We ran GW (G₀W₀@PBE) on monoclinic RbOH (No. 11) ((010) plane strained biaxially by +0.75%) and found that its calculated bandgap is 5.76 eV.